Calculated properties

1. Pt2GeSi (#26): MACE-MPA-0 (machine-learned potential) lowest ω_opt(Γ) (< 0 if imaginary) 16.70 cm^-1
2. ScAl4N5 (scandium aluminum nitride) (#71): MACE-MPA-0 (machine-learned potential) lowest ω_opt(Γ) (< 0 if imaginary) 161.8 cm^-1
3. SrCd2Cl6 (C2/m): SevenNet-l3i5+D3(BJ) (machine-learned potential) lowest ω_opt(Γ) (< 0 if imaginary) 38.38 cm^-1
4. CH3SiNO (#62), under 2 GPa pressure: rVV10 lowest ω_opt(Γ) (< 0 if imaginary) 64.27 cm^-1
5. Al4NPAs2 (#115): PBEsol lowest ω_opt(Γ) (< 0 if imaginary) 82.86 cm^-1, strong-absorption onset (α = 10 μm⁻¹) 2.303 eV, reflectance at 589 nm 31.68 %, n at 589 nm 3.528, extinction coefficient k at 589 nm 0.394, n at 193 nm 1.615
6. intermetallic Ti7Ni (#229): HSE06 lowest ω_opt(Γ) (< 0 if imaginary) -260.3 cm^-1
7. intermetallic NiAuAl4 (#156): PET-OMat-S (machine-learned potential) lowest ω_opt(Γ) (< 0 if imaginary) 60.17 cm^-1
8. β-BaB2O4, +1% axial strain in the [0001] direction: r2SCAN lowest ω_opt(Γ) (< 0 if imaginary) 51.86 cm^-1, average electronic part of the relative permittivity 2.677, static refractive index n(0) averaged over directions 1.636, birefringence (ne − no) -0.118; vs experiment: unstrained BaB2O4 (R3c): refractive index 1.67 (single crystal); unstrained BaB2O4 (beta, R3c): size of the birefringence 0.118